Relaxed structures from a DFT study of interstitial Cu near the interface of amorphous SiO2 on amorphous InGaZnO4

They can include metastable forms and reference structures, such as a clean host or a free molecule. Learned potentials proposed many of the starting structures, and made any amorphous part.

A periodic cell (CuGa20In20O150Si35Zn20, charge +1), relaxed in HSE06:
246
Lattice="11 0 0 0 11 0 0 0 26.3236" pbc="T T T"
O 9.549 0.515 0.074
Cu 0.362 0.189 0.211
O 6.674 1.962 0.408
O 4.618 3.817 0.529
O 1.524 7.564 0.515
Zn 8.753 2.194 0.559
Ga 6.173 0.232 0.683
O 2.253 2.542 0.733
Zn 0.34 5.845 0.669
O 2.089 10.661 0.676
In 5.298 5.849 0.867
O 9.426 6.096 1.01
O 6.454 7.566 1.115
O 9.511 9.155 1.244
In 8.394 7.567 1.909
Zn 2.998 3.936 2.02
Ga 1.188 8.541 2.111
O 9.084 3.148 2.18
O 1.039 4.725 2.197
In 2.076 1.078 2.282
O 6.151 10.755 2.437
O 4.361 5.397 2.688
Zn 4.81 9.319 2.777
Ga 10.716 3.554 2.869
O 2.926 8.435 2.853
O 0.09 7.415 3.107
O 0.905 10.168 3.072
O 6.037 2.811 3.18
O 0.45 1.924 3.257
O 3.632 10.932 3.302
Zn 7.903 2.462 3.514
O 3.148 2.564 3.482
O 8.168 8.48 3.746
Ga 5.613 4.49 3.791
Zn 3.78 6.954 3.85
Zn 7.506 10.274 3.859
O 7.075 5.594 3.95
Zn 0.832 5.818 4.02
In 5.139 1.176 4.054
Ga 2.372 9.893 4.196
O 8.626 0.807 4.26
O 5.231 8.176 4.34
O 10.4 4.439 4.516
In 10.703 0.59 4.672
In 10.008 8.12 4.757
O 2.495 6.086 4.956
Zn 6.906 7.349 4.991
Ga 2.647 2.196 5.236
O 6.231 10.84 5.26
O 1.834 0.527 5.364
In 8.46 4.886 5.407
O 4.822 4.536 5.458
O 7.357 3.104 5.575
O 2.722 8.984 5.708
O 10.648 9.79 5.684
O 4.341 1.852 5.919
O 8.697 6.891 5.862
Zn 5.137 9.294 6.035
O 0.267 6.96 6.066
O 10.187 1.805 6.333
O 1.925 3.544 6.286
Ga 3.23 4.954 6.33
In 8.009 1.225 6.397
Zn 10.928 3.604 6.402
Ga 1.956 7.503 6.524
Ga 5.7 3.485 6.754
O 6.318 7.92 7.003
O 9.51 4.736 7.296
In 2.076 10.449 7.272
O 8.268 10.462 7.425
O 3.084 6.378 7.459
Ga 10.07 6.589 7.481
O 6.192 1.803 7.621
Zn 10.131 9.771 7.575
O 4.3 10.132 7.596
Ga 4.559 0.95 7.707
O 6.658 4.878 7.656
O 4.048 3.867 7.91
Ga 7.61 8.828 7.944
O 2.78 1.26 8.13
O 1.616 8.585 8.146
O 9.3 8.091 8.259
Zn 10.41 1.609 8.391
Zn 5.738 6.608 8.422
O 0.38 10.942 8.448
O 8.537 2.2 8.461
Ga 2.433 3.007 8.475
Ga 8.009 4.004 8.622
O 0.431 6.118 8.747
O 0.594 3.229 8.752
Ga 6.843 1.477 9.432
In 2.324 6.965 9.406
O 4.381 7.643 9.518
O 6.905 9.132 9.627
O 5.053 0.711 9.692
Ga 10.815 4.67 9.659
In 4.802 9.611 9.787
O 6.66 3.298 9.932
Zn 4.862 4.075 9.861
O 8.982 4.908 9.921
Zn 0.938 9.658 10.018
O 3.146 3.004 10.26
O 6.311 6.119 10.425
O 3.52 5.547 10.569
O 2.876 10.132 10.762
O 7.681 0.719 10.868
O 10.323 10.385 10.854
In 8.382 9.692 10.964
In 3.162 1.124 11.053
O 1.398 8 11.078
Ga 7.957 5.839 11.216
O 0.555 4.98 11.324
Ga 4.799 6.731 11.326
O 9.78 2.523 11.443
Zn 2.385 4.28 11.528
O 8.982 7.287 11.678
Ga 10.598 0.918 11.877
In 7.755 2.647 11.85
O 1.297 1.61 12.011
O 4.776 8.5 12.051
In 0.142 6.918 12.349
O 5.721 2.511 12.35
Zn 10.579 3.854 12.62
O 7.611 4.639 12.573
In 2.707 8.92 12.742
O 7.59 9.484 12.861
O 3.617 1.152 13.107
O 4.581 5.725 13.077
O 9.934 0.049 13.423
O 2.204 6.868 13.371
O 2.475 4.181 13.46
Ga 5.762 9.206 13.54
Si 5.136 1.556 13.553
O 10.245 5.513 13.649
Zn 8.515 7.885 13.561
O 5.94 0.145 13.656
O 10.411 8.389 13.695
Zn 7.916 0.195 13.824
O 1.371 10.133 13.754
In 5.979 4.244 13.899
Si 3.129 5.635 13.896
In 1.918 2.086 14.028
O 8.239 2.102 14.014
O 10.867 2.701 14.149
Si 10.841 9.878 14.152
O 6.64 7.772 14.423
O 4.077 9.236 14.501
O 5.152 2.561 14.787
Si 9.478 2.561 14.979
Si 9.757 5.465 15.188
O 8.649 6.655 15.401
O 9.092 4.037 15.531
O 6.358 5.316 15.537
O 3.41 5.661 15.484
Si 7.001 6.743 15.635
O 10.351 10.026 15.708
O 2.069 2.007 16
O 0.024 5.706 16.138
Si 4.047 9.708 16.069
O 9.733 1.556 16.212
O 5.363 10.625 16.255
O 7.879 10.811 16.43
O 2.734 10.519 16.511
Si 9.491 0.02 16.643
Si 3.569 5.14 17.014
O 4.351 3.752 17.068
O 6.66 7.403 17.065
O 4.233 8.469 17.069
Si 6.491 0.217 17.219
Si 2.446 0.993 17.161
O 6.286 1.809 17.392
O 2.071 4.993 17.634
Si 0.551 5.539 17.64
Si 4.931 2.541 17.933
Si 5.255 7.513 17.866
O 3.767 1.423 18.013
O 4.439 6.132 17.957
O 9.885 10.773 18.177
O 1.254 0.894 18.251
O 0.511 7.025 18.287
O 10.562 4.571 18.49
O 6.448 10.547 18.689
Si 10.883 0.709 19.051
O 10.06 2.085 19.272
O 5.697 8.108 19.314
O 5.325 3.107 19.407
O 2.537 8.191 19.572
Si 10.304 3.595 19.748
Si 1.127 7.408 19.712
Si 5.827 9.64 19.861
O 4.305 10.017 20.294
O 0.177 0.026 20.477
O 3.072 3.922 20.47
O 1.399 6.041 20.518
O 0.133 8.378 20.54
O 0.6 3.549 20.694
Si 4.663 3.851 20.655
O 9.079 4.116 20.702
O 5.138 5.393 20.819
Si 3.278 8.898 20.829
Si 1.747 4.581 21.076
O 6.691 9.83 21.204
Si 0.551 9.729 21.342
O 3.994 7.724 21.701
O 2.132 9.642 21.697
O 4.998 3.054 22.016
Si 4.933 6.454 22.012
Si 8.809 3.957 22.285
O 6.422 6.947 22.346
O 7.574 2.97 22.552
O 1.857 4.762 22.673
O 10.764 9.795 22.741
Si 6.668 10.36 22.744
O 8.845 7.981 22.755
O 6.035 0.841 22.895
Si 6.112 2.437 22.991
O 10.16 3.482 23.035
O 8.453 5.381 23.041
O 8.245 10.527 23.131
Si 7.773 6.863 23.169
O 4.295 5.658 23.302
Si 9.356 9.395 23.373
O 5.909 9.344 23.719
Si 2.841 5.181 23.858
O 5.773 2.933 24.504
Si 10.54 3.539 24.607
O 2.246 6.486 24.635
O 2.911 3.858 24.809
O 7.479 6.96 24.776
O 0.709 2.462 24.924
O 2.967 1.065 24.986
O 2.752 9.195 25.028
O 9.565 9.239 24.971
O 10.844 5.033 25.202
O 9.11 3.257 25.347
Si 2.26 2.5 25.432
In 6.039 8.475 25.521
In 8.652 5.354 25.605
Si 2.671 7.675 25.64
Si 3.14 10.621 25.747
Si 5.928 3.284 26.067
O 4.215 7.331 26.095
O 7.373 10.062 26.217
O 6.842 4.626 26.312
Si 9.02 9.99 26.299
O 4.671 10.429 26.29

A periodic cell (CuGa20In20O150Si35Zn20, charge +1), relaxed in HSE06:
246
Lattice="11 0 0 0 11 0 0 0 26.3236" pbc="T T T"
O 4.481 2.65 0.049
Si 9.279 9.932 0.031
O 9.8 0.442 0.129
O 6.511 4.438 0.062
O 7.62 9.937 0.142
O 6.921 1.799 0.323
O 1.473 7.599 0.521
Zn 8.908 2.092 0.574
Ga 6.288 0.141 0.74
Zn 0.287 5.927 0.67
O 2.201 2.752 0.943
In 5.3 5.923 0.887
O 2.251 10.646 0.879
O 9.334 6.01 1.049
O 6.577 7.512 1.071
O 9.914 9.047 1.234
In 8.511 7.603 1.932
Ga 0.867 8.698 2.022
O 8.973 3.126 2.182
In 1.965 1.121 2.286
O 0.825 4.833 2.291
Zn 2.647 4.065 2.369
O 4.256 5.306 2.548
O 6.011 10.76 2.483
Zn 4.563 9.408 2.795
Ga 10.554 3.604 2.924
O 2.657 8.485 2.879
O 5.911 2.804 3.145
O 10.863 7.488 3.131
O 0.713 10.273 3.136
O 0.364 2.007 3.305
O 3.482 10.964 3.436
Zn 7.774 2.457 3.503
O 3.043 2.595 3.611
O 8.066 8.541 3.701
Ga 5.485 4.474 3.775
Zn 3.567 7.008 3.805
O 6.926 5.6 3.939
Zn 7.338 10.297 3.908
In 5.001 1.214 4.096
Zn 0.606 5.918 4.079
Ga 2.179 9.887 4.214
O 8.504 0.813 4.28
O 5.065 8.172 4.281
O 10.213 4.473 4.566
In 10.594 0.618 4.672
O 2.38 5.961 4.824
In 9.852 8.193 4.82
Zn 6.76 7.375 4.914
Ga 2.523 2.188 5.328
O 6.072 10.845 5.294
O 1.694 0.546 5.449
O 4.711 4.553 5.445
In 8.274 4.919 5.458
O 7.216 3.106 5.561
O 2.596 8.99 5.73
O 10.555 9.827 5.742
O 8.542 6.932 5.848
O 4.241 1.885 5.988
Zn 4.976 9.288 6.025
O 0.158 6.973 6.067
O 10.079 1.83 6.346
Ga 3.101 4.983 6.281
In 7.92 1.263 6.419
O 1.81 3.556 6.368
Zn 10.8 3.634 6.389
Ga 1.796 7.581 6.604
Ga 5.565 3.489 6.761
O 6.197 7.945 6.981
O 9.4 4.774 7.309
In 1.971 10.49 7.315
O 2.936 6.402 7.412
O 8.159 10.483 7.425
Ga 9.971 6.6 7.508
O 6.105 1.819 7.646
O 6.583 4.891 7.624
Zn 10.02 9.824 7.625
O 4.185 10.136 7.62
Ga 4.479 0.948 7.738
O 3.964 3.921 7.918
Ga 7.498 8.845 7.921
O 2.703 1.283 8.186
O 9.195 8.11 8.245
O 1.513 8.619 8.204
Zn 10.329 1.651 8.413
Zn 5.681 6.608 8.406
O 8.454 2.229 8.468
Ga 2.346 3.045 8.468
O 0.281 10.975 8.495
Ga 7.917 4.027 8.635
O 0.51 3.247 8.79
O 0.346 6.144 8.759
Ga 6.759 1.504 9.445
In 2.261 6.96 9.421
O 4.317 7.632 9.492
O 6.833 9.144 9.625
O 4.984 0.71 9.712
Ga 10.744 4.689 9.681
In 4.73 9.604 9.794
O 6.581 3.327 9.938
Zn 4.78 4.08 9.861
O 8.914 4.912 9.932
Zn 0.868 9.66 10.054
O 3.077 3.021 10.259
O 6.279 6.148 10.418
O 3.461 5.558 10.577
O 2.814 10.131 10.766
O 7.627 0.742 10.854
O 10.264 10.382 10.902
In 3.097 1.131 11.034
In 8.309 9.726 10.958
O 1.355 7.997 11.091
Ga 7.91 5.85 11.232
O 0.504 4.993 11.335
Ga 4.761 6.731 11.316
O 9.745 2.521 11.467
Zn 2.327 4.28 11.538
O 8.96 7.279 11.696
Ga 10.56 0.919 11.917
In 7.727 2.646 11.867
O 1.257 1.615 12.029
O 4.749 8.51 12.028
O 5.697 2.508 12.344
In 0.111 6.922 12.371
Zn 10.548 3.859 12.642
O 7.583 4.638 12.579
In 2.686 8.924 12.74
O 7.573 9.509 12.873
O 3.587 1.144 13.085
O 4.564 5.723 13.054
O 2.191 6.874 13.371
O 9.912 0.057 13.475
Si 5.104 1.548 13.537
O 2.455 4.184 13.466
Ga 5.75 9.204 13.524
Zn 8.504 7.905 13.556
O 5.916 0.147 13.666
O 10.259 5.513 13.689
O 10.397 8.399 13.722
O 1.362 10.144 13.746
Zn 7.891 0.199 13.915
In 5.947 4.236 13.896
Si 3.119 5.639 13.883
In 1.906 2.081 14.042
O 8.225 2.118 14.05
O 10.857 2.705 14.164
Si 10.841 9.886 14.173
O 6.63 7.744 14.379
O 4.075 9.225 14.49
O 5.108 2.553 14.77
Si 9.474 2.575 15.006
Si 9.769 5.48 15.228
O 8.651 6.665 15.409
O 6.368 5.302 15.524
O 3.437 5.671 15.462
O 9.109 4.051 15.572
Si 7.001 6.735 15.608
O 10.42 10.041 15.747
O 2.048 1.991 16.019
Si 4.058 9.679 16.063
O 9.745 1.574 16.24
O 0.024 5.741 16.191
O 5.409 10.542 16.268
O 7.924 10.797 16.371
O 2.771 10.524 16.505
Si 9.53 0.032 16.654
O 4.405 3.732 16.992
Si 3.615 5.113 16.975
O 6.65 7.418 17.02
O 4.198 8.424 17.048
Si 6.541 0.178 17.195
Si 2.468 0.985 17.173
O 6.315 1.768 17.337
O 2.126 4.922 17.59
Si 0.625 5.503 17.657
Si 5.253 7.494 17.836
Si 4.979 2.536 17.879
O 4.47 6.097 17.939
O 3.797 1.439 18.003
O 9.883 10.793 18.197
O 1.296 0.837 18.284
O 0.655 6.955 18.368
O 10.672 4.509 18.509
O 6.571 10.525 18.672
Si 10.927 0.66 19.093
O 5.423 3.163 19.31
O 5.724 8.095 19.269
O 10.166 2.058 19.38
O 2.677 8.191 19.588
Si 10.463 3.575 19.801
Si 1.32 7.327 19.773
Si 5.934 9.608 19.83
O 4.436 10.06 20.277
O 0.198 10.903 20.486
O 3.243 3.757 20.625
Si 4.841 3.857 20.625
O 1.699 5.974 20.562
O 0.307 8.25 20.63
O 0.77 3.527 20.731
O 9.293 4.177 20.767
O 5.163 5.44 20.769
Si 3.412 8.942 20.825
Si 1.942 4.507 21.171
O 6.828 9.687 21.164
Si 0.668 9.65 21.37
O 4.163 7.805 21.708
O 2.258 9.683 21.681
O 5.42 3.088 21.911
Si 5.053 6.493 21.983
Si 9.035 3.893 22.332
O 6.577 6.906 22.281
O 7.979 2.69 22.455
Si 6.834 10.248 22.691
O 6.212 0.74 22.751
Si 6.459 2.318 22.841
O 2.033 4.71 22.775
O 10.909 9.673 22.787
O 8.993 7.809 22.866
O 10.398 3.558 23.126
O 8.435 5.211 23.12
O 8.407 10.392 23.085
Si 7.848 6.735 23.209
O 4.423 5.749 23.298
Si 9.498 9.257 23.4
O 6.094 9.284 23.73
Si 2.977 5.325 23.916
O 6.216 2.853 24.345
O 2.314 6.672 24.542
Si 10.805 3.711 24.691
O 7.452 6.815 24.801
O 1.107 2.762 24.988
O 9.689 9.166 25.002
O 3.163 4.203 25.073
O 2.767 9.28 25.121
O 2.972 1.097 25.164
O 10.892 5.235 25.215
O 9.367 3.291 25.458
Cu 0.274 1.152 25.555
In 6.114 8.485 25.557
Si 2.838 2.694 25.745
In 8.517 5.205 25.704
Si 2.653 7.755 25.686
Si 5.971 2.941 25.918
Si 3.206 10.658 25.904
O 4.199 7.376 26.181
O 4.821 10.367 26.247

A periodic cell (CuGa20In20O150Si35Zn20, charge +3), relaxed in HSE06:
246
Lattice="11 0 0 0 11 0 0 0 26.3236" pbc="T T T"
Si 9.356 9.962 0.004
O 9.987 0.477 0.083
O 6.489 4.478 0.104
O 7.701 10.026 0.106
O 4.734 10.354 0.113
O 4.504 2.728 0.208
O 6.894 1.786 0.279
O 1.958 2.364 0.434
Zn 8.868 2.065 0.504
Zn 0.316 5.772 0.564
O 1.436 7.513 0.555
O 1.935 10.857 0.565
Ga 6.309 0.121 0.741
In 5.359 5.984 1.002
O 9.386 6.02 1.03
O 6.688 7.536 1.078
O 9.938 9.073 1.237
In 8.603 7.571 2.042
O 8.999 3.051 2.134
Ga 0.732 8.579 2.076
O 0.863 4.722 2.199
In 2.005 1.048 2.382
O 6.24 10.893 2.514
O 4.355 5.286 2.612
Ga 10.562 3.576 2.888
Zn 2.608 4.292 2.971
O 2.375 8.289 2.989
O 0.754 10.278 3.102
O 0.375 1.972 3.245
O 5.982 2.811 3.16
O 10.648 7.43 3.169
Zn 5.064 9.477 3.221
O 3.547 10.821 3.232
Zn 7.832 2.414 3.518
O 3.069 2.503 3.59
Zn 3.517 6.94 3.73
Ga 5.62 4.487 3.806
O 8.05 8.547 3.79
O 7.07 5.595 3.949
In 5.01 1.205 4.007
Zn 7.466 10.344 4.091
Zn 0.513 5.936 4.151
Ga 2.245 9.778 4.151
O 5.052 7.919 4.284
O 8.584 0.842 4.414
O 10.243 4.417 4.548
O 2.399 5.584 4.549
In 10.7 0.612 4.705
In 9.828 8.248 4.927
Zn 6.792 7.32 5.005
O 5.768 10.515 5.034
O 1.833 0.499 5.373
Ga 2.645 2.138 5.421
O 4.805 4.558 5.453
In 8.347 4.893 5.514
O 7.293 3.087 5.586
O 2.708 8.965 5.727
O 10.756 9.806 5.777
O 4.406 1.882 5.942
O 8.613 6.908 5.933
O 0.239 6.954 6.019
Zn 4.848 9.107 6.126
Ga 3.168 4.973 6.235
O 1.903 3.545 6.349
O 10.272 1.82 6.397
Zn 10.915 3.645 6.436
In 8.152 1.392 6.563
Ga 1.79 7.661 6.668
Ga 5.642 3.469 6.777
O 6.236 7.904 6.989
O 8.22 10.402 7.129
O 9.514 4.762 7.32
O 2.964 6.424 7.288
In 2.015 10.514 7.31
Ga 10.013 6.608 7.51
O 6.69 4.867 7.616
Ga 4.561 0.918 7.748
O 6.208 1.76 7.676
Zn 10.077 9.866 7.653
O 4.2 10.122 7.683
O 4.051 3.946 7.918
Ga 7.543 8.865 7.888
O 2.771 1.355 8
O 9.256 8.147 8.232
O 1.559 8.651 8.225
Zn 5.764 6.587 8.449
O 8.584 2.245 8.512
Ga 2.449 3.073 8.496
O 0.355 10.995 8.52
Zn 10.469 1.696 8.55
Ga 7.977 4.019 8.693
O 0.419 6.18 8.734
O 0.614 3.304 8.798
In 2.319 6.969 9.433
Ga 6.73 1.491 9.529
O 4.356 7.627 9.475
O 6.888 9.234 9.572
O 4.972 0.723 9.727
Ga 10.807 4.739 9.679
O 6.633 3.324 9.943
Zn 4.84 4.088 9.907
O 8.975 4.966 9.93
In 4.764 9.594 9.854
Zn 0.92 9.685 10.119
O 3.145 3.002 10.27
O 6.313 6.151 10.42
O 3.505 5.55 10.571
O 2.852 10.148 10.804
O 7.662 0.728 10.873
O 10.294 10.413 10.89
In 8.356 9.69 10.999
In 3.148 1.139 11.127
O 1.403 7.999 11.092
O 0.558 5.017 11.33
Ga 7.952 5.873 11.25
Ga 4.795 6.725 11.345
O 9.776 2.529 11.445
Zn 2.369 4.275 11.547
O 8.962 7.341 11.675
Ga 10.591 0.933 11.941
In 7.765 2.626 11.923
O 1.289 1.644 12.042
O 4.793 8.519 12.023
O 5.713 2.486 12.329
In 0.158 6.939 12.387
Zn 10.579 3.869 12.621
O 7.593 4.643 12.568
In 2.723 8.931 12.793
O 7.599 9.514 12.901
O 4.594 5.734 13.059
O 3.614 1.163 13.158
O 2.223 6.883 13.383
O 9.929 0.062 13.475
O 2.485 4.197 13.471
Si 5.146 1.564 13.566
O 10.214 5.529 13.628
Zn 8.529 7.909 13.587
Ga 5.782 9.213 13.554
O 5.944 0.154 13.689
O 10.424 8.406 13.715
O 1.376 10.158 13.751
In 5.994 4.27 13.931
Si 3.15 5.647 13.902
Zn 7.912 0.192 13.975
O 8.248 2.121 14.049
In 1.92 2.114 14.075
O 10.871 2.721 14.149
Si 10.855 9.893 14.184
O 6.647 7.751 14.403
O 4.104 9.227 14.507
O 5.188 2.583 14.785
Si 9.497 2.586 15.008
Si 9.78 5.492 15.191
O 8.676 6.683 15.413
O 3.483 5.672 15.473
O 9.125 4.066 15.555
O 6.397 5.324 15.566
Si 7.027 6.759 15.645
O 10.399 10.034 15.745
O 2.072 2.022 16.04
O 0.088 5.748 16.078
Si 4.074 9.693 16.086
O 9.766 1.57 16.225
O 5.412 10.575 16.289
O 7.916 10.822 16.402
O 2.772 10.531 16.493
Si 9.529 0.035 16.665
O 4.386 3.736 17.041
Si 3.63 5.138 17.004
O 6.683 7.449 17.055
O 4.229 8.442 17.074
Si 6.535 0.197 17.242
Si 2.476 0.988 17.177
O 6.314 1.787 17.402
O 2.126 5.017 17.6
Si 0.618 5.582 17.584
Si 4.962 2.538 17.927
Si 5.281 7.512 17.868
O 3.799 1.42 18.022
O 4.508 6.108 17.961
O 0.58 7.062 18.238
O 9.89 10.799 18.204
O 1.294 0.845 18.269
O 10.63 4.606 18.416
O 6.542 10.529 18.717
Si 10.911 0.733 19.059
O 10.127 2.133 19.226
O 5.725 8.097 19.319
O 5.348 3.142 19.387
O 2.586 8.235 19.538
Si 10.37 3.646 19.677
Si 1.168 7.462 19.669
Si 5.896 9.617 19.878
O 4.384 10.035 20.307
O 0.176 0.095 20.513
O 3.107 4.035 20.451
O 1.408 6.12 20.528
O 0.166 8.45 20.464
Si 4.691 3.891 20.631
O 9.122 4.188 20.581
O 0.631 3.62 20.674
Si 3.318 8.934 20.802
O 5.236 5.404 20.855
Si 1.769 4.657 21.067
O 6.753 9.728 21.244
Si 0.588 9.769 21.309
O 3.999 7.742 21.684
O 2.17 9.689 21.66
O 4.978 3.03 21.976
Si 4.966 6.499 22.002
Si 8.781 3.957 22.128
O 7.599 2.887 22.28
O 6.421 7.07 22.374
O 1.889 4.809 22.677
O 10.816 9.764 22.721
O 6.083 0.791 22.788
Si 6.173 2.382 22.817
O 8.905 7.913 22.833
Si 6.733 10.316 22.757
O 8.339 5.322 22.912
O 10.084 3.493 22.975
Si 7.781 6.813 23.141
O 8.298 10.461 23.196
O 4.334 5.711 23.305
Si 9.438 9.342 23.381
Si 2.894 5.204 23.843
O 5.96 9.414 23.849
O 5.975 2.895 24.357
Si 10.326 3.499 24.561
O 2.297 6.424 24.747
O 0.288 2.208 24.8
O 3.025 3.844 24.759
O 7.457 6.836 24.765
O 3.231 0.995 24.967
O 9.739 9.198 24.977
O 10.724 4.925 25.212
O 2.775 9.156 25.177
O 8.866 3.262 25.306
Si 3.166 2.51 25.628
In 6.194 8.447 25.561
In 8.453 5.275 25.738
Si 2.661 7.623 25.77
Si 3.229 10.578 25.821
Si 6.005 2.989 25.941
Cu 0.753 1.14 26.094
O 4.224 7.333 26.244

A periodic cell (Ga20In20O150Si35Zn20), relaxed in r2SCAN:
245
Lattice="11 0 0 0 11 0 0 0 26.3236" pbc="T T T"
O 4.441 2.686 0.15
O 6.528 4.417 0.065
Si 9.347 10.024 0.128
O 7.658 9.915 0.212
O 6.924 1.797 0.336
O 9.865 0.475 0.442
O 1.478 7.575 0.492
Zn 8.965 2.074 0.606
Zn 0.295 5.921 0.677
Ga 6.319 0.135 0.752
In 5.272 5.885 0.834
O 2.255 10.553 0.901
O 2.134 2.737 0.969
O 9.342 5.997 1.087
O 6.502 7.523 1.134
O 9.968 8.984 1.236
In 8.472 7.612 1.898
Ga 0.859 8.714 1.969
In 1.895 1.086 2.237
O 8.978 3.2 2.183
Zn 2.674 4.035 2.329
O 0.863 4.856 2.312
O 5.999 10.781 2.503
O 4.235 5.327 2.554
Zn 4.543 9.412 2.72
Ga 10.57 3.632 2.925
O 2.667 8.476 2.853
O 5.933 2.833 3.118
O 10.925 7.495 3.148
O 0.701 10.28 3.147
O 0.401 2.057 3.371
O 3.471 10.963 3.42
Zn 7.787 2.462 3.461
O 3.088 2.598 3.598
O 8.067 8.549 3.699
Ga 5.493 4.495 3.752
Zn 3.597 7.004 3.76
O 6.928 5.633 3.929
Zn 7.333 10.297 3.892
In 4.988 1.235 4.055
Zn 0.647 5.932 4.073
O 8.503 0.821 4.246
Ga 2.189 9.868 4.187
O 5.07 8.208 4.265
O 10.235 4.503 4.58
In 10.593 0.616 4.665
In 9.869 8.195 4.801
O 2.393 6.063 4.895
Zn 6.759 7.4 4.905
Ga 2.507 2.196 5.29
O 6.102 10.888 5.308
O 4.717 4.565 5.429
In 8.276 4.929 5.44
O 1.689 0.555 5.457
O 7.205 3.113 5.561
O 2.609 9 5.721
O 10.526 9.838 5.771
O 8.541 6.951 5.869
O 4.227 1.89 5.989
Zn 4.971 9.31 5.988
O 0.157 6.974 6.078
O 10.058 1.835 6.342
Ga 3.123 4.983 6.291
In 7.882 1.23 6.38
O 1.81 3.564 6.367
Zn 10.794 3.634 6.372
Ga 1.835 7.544 6.547
Ga 5.572 3.481 6.735
O 6.174 7.943 6.957
O 9.39 4.766 7.316
In 1.967 10.482 7.298
O 2.98 6.402 7.432
Ga 9.962 6.607 7.502
O 8.133 10.491 7.487
O 6.107 1.817 7.643
O 6.568 4.901 7.622
Zn 10.003 9.822 7.648
O 4.198 10.133 7.605
Ga 4.478 0.951 7.723
O 3.974 3.921 7.91
Ga 7.483 8.82 7.911
O 2.706 1.268 8.24
O 1.509 8.604 8.181
O 9.187 8.108 8.282
Zn 10.316 1.645 8.384
Ga 2.344 3.049 8.448
Zn 5.63 6.59 8.363
O 8.455 2.225 8.475
O 0.277 10.98 8.494
Ga 7.918 4.031 8.62
O 0.505 3.232 8.788
O 0.335 6.134 8.759
Ga 6.792 1.477 9.427
In 2.248 6.955 9.407
O 4.317 7.621 9.485
O 6.82 9.085 9.627
O 5 0.706 9.713
Ga 10.732 4.674 9.673
In 4.737 9.598 9.779
O 6.585 3.312 9.933
Zn 4.797 4.099 9.852
O 8.903 4.912 9.938
Zn 0.872 9.651 10.01
O 3.088 3.046 10.245
O 6.252 6.103 10.417
O 3.44 5.56 10.584
O 2.801 10.117 10.738
O 7.638 0.708 10.864
In 8.325 9.657 10.936
O 10.276 10.347 10.892
In 3.087 1.13 10.96
O 1.345 8.006 11.081
Ga 7.892 5.853 11.228
O 0.496 4.99 11.33
Ga 4.748 6.731 11.309
O 9.738 2.534 11.436
Zn 2.318 4.267 11.534
O 8.936 7.302 11.679
In 7.712 2.657 11.834
Ga 10.543 0.916 11.858
O 1.24 1.623 11.976
O 4.747 8.515 12.014
O 5.679 2.517 12.34
In 0.11 6.922 12.358
Zn 10.54 3.859 12.628
O 7.588 4.648 12.593
In 2.675 8.947 12.714
O 7.572 9.498 12.871
O 3.569 1.106 13.037
O 4.551 5.728 13.057
O 9.9 0.079 13.443
O 2.172 6.882 13.371
Si 5.072 1.534 13.514
O 2.433 4.18 13.462
Ga 5.741 9.201 13.511
O 5.905 0.141 13.645
Zn 8.498 7.901 13.562
O 10.25 5.518 13.681
O 10.393 8.413 13.707
O 1.356 10.187 13.737
Zn 7.883 0.211 13.833
In 5.923 4.217 13.888
Si 3.098 5.639 13.878
In 1.885 2.039 14.005
O 8.193 2.124 14.037
O 10.838 2.706 14.148
Si 10.829 9.909 14.149
O 6.599 7.72 14.352
O 4.057 9.223 14.48
O 5.046 2.528 14.761
Si 9.451 2.578 14.989
Si 9.753 5.483 15.22
O 8.631 6.672 15.397
O 6.354 5.28 15.528
O 3.414 5.676 15.462
O 9.083 4.055 15.557
Si 6.973 6.724 15.592
O 10.415 10.059 15.726
O 2.044 2.017 15.994
Si 4.039 9.685 16.053
O 9.724 1.586 16.232
O 0.002 5.732 16.198
O 5.398 10.54 16.253
O 7.917 10.782 16.368
O 2.755 10.543 16.488
Si 9.519 0.038 16.643
O 4.411 3.739 16.979
Si 3.595 5.106 16.973
O 6.614 7.419 16.998
O 4.166 8.433 17.05
Si 6.534 0.174 17.182
Si 2.461 1.01 17.155
O 6.316 1.769 17.314
O 2.107 4.885 17.587
Si 0.612 5.489 17.665
Si 5.224 7.498 17.834
Si 4.988 2.544 17.87
O 4.439 6.099 17.944
O 3.797 1.45 17.99
O 9.883 10.799 18.186
O 1.283 0.877 18.263
O 0.677 6.951 18.359
O 10.651 4.518 18.537
O 6.558 10.528 18.665
Si 10.921 0.675 19.087
O 5.451 3.177 19.296
O 5.72 8.092 19.262
O 10.141 2.063 19.386
O 2.702 8.159 19.601
Si 10.454 3.574 19.834
Si 1.325 7.32 19.777
Si 5.933 9.607 19.831
O 4.433 10.059 20.274
O 3.257 3.787 20.548
O 0.216 10.912 20.471
Si 4.857 3.877 20.611
O 1.665 5.966 20.582
O 0.306 8.263 20.608
O 0.786 3.501 20.728
O 9.298 4.175 20.816
O 5.193 5.458 20.777
Si 3.425 8.93 20.839
Si 1.956 4.492 21.165
O 6.831 9.674 21.163
Si 0.67 9.656 21.368
O 4.197 7.811 21.73
O 2.262 9.672 21.68
O 5.401 3.098 21.907
Si 5.087 6.495 22.014
O 6.613 6.907 22.319
Si 9.046 3.9 22.394
O 7.948 2.732 22.521
O 6.199 0.745 22.714
Si 6.845 10.26 22.69
O 2.095 4.658 22.764
O 10.916 9.684 22.777
Si 6.423 2.326 22.867
O 9.002 7.856 22.975
O 8.418 10.441 23.063
O 10.418 3.541 23.15
O 8.471 5.237 23.182
O 4.453 5.741 23.32
Si 7.867 6.762 23.288
Si 9.515 9.33 23.453
O 6.124 9.294 23.744
Si 2.997 5.304 23.928
O 6.108 2.813 24.371
O 2.299 6.668 24.489
Si 10.835 3.633 24.733
O 7.447 6.817 24.875
O 1.152 2.775 25.009
O 9.739 9.336 25.043
O 3.186 4.221 25.118
O 2.785 9.268 25.094
O 3.019 1.087 25.212
O 10.86 5.188 25.255
O 9.372 3.214 25.453
Si 2.646 7.741 25.647
In 6.115 8.502 25.592
Si 2.728 2.68 25.741
In 8.555 5.147 25.729
Si 3.199 10.637 25.914
Si 5.925 2.92 25.961
O 4.191 7.351 26.138
O 4.831 10.327 26.289
